First-principles data

Crystal & Symmetry & Method & Electron DOS effective mass [m₀] & N$_C$ (300 K) [cm^-3] & Energy difference between the first and second conduction bands [eV] & Hole effective mass [m₀] & Hole DOS effective mass [m₀] & 300 K effective density of valence-band states N$_V$ [cm^-3] \\
\hline
Na2CuNbS4 & P-42m & r2SCAN+rVV10 & 1.9 & 6.7e+19 & 0.39 & 3.7 & 8.2 & 5.9e+20 \\